According to DD-r2SCAN, La on Hf's site next to interstitial H in monoclinic HfO2 (space group P21/c) (net spin 1 μB at charge +1 and 0 μB at charge 0, in a metastable form at charge 0) (remark: such values missed their lab check) has a vertical transition energy for radiative electron capture, initial charge state +1 of 3.94 eV.